HfCuGe2 in P4/nmm, (101) surface, 6.9 Å film by rev-vdW-DF2 -> work function φ 5.0 eV